Computed values

When an ordered monolayer of the alkyne C6H10 (R-C≡CH → RCC* + ½ H2, R = butyl) on (0001) face of bare cobalt (packing density 4.76 molecules/nm², 1 per supercell) is calculated with rev-vdW-DF2 (remark: not checked against measurements; uncertain by about 0.2 μB), the change in slab spin moment due to the molecular overlayer (ferromagnetic state) is -1.4 μB per molecule.